DFT results

formula & symmetry & method & energy of formation [eV per atom] \\
\hline
Sc2YSrSi2S2 & Pmmn & DFT-r2SCAN & -1.57 \\